Calculated properties

tetragonal ScMo [P4/nmm, #129] was studied in DFT (r2SCAN), where its ΔEf equals 0.02 eV per atom. Within HSEsol, tetragonal Ag8BiMg16Ga7Te32 [I-42m, #121] is found to have a ΔEf of -0.66 eV per atom. orthorhombic Nd3Sb2Se [Immm, #71] was studied in r2SCAN+rVV10, where its ΔEf equals -1.69 eV per atom. α-MnAs was studied in OFR2, where its ΔEf equals -0.32 eV per atom. In experiments on MnAs (P63/mmc), the formation enthalpy is -56.9 kJ/mol, or -0.295 eV/atom (298.15 K).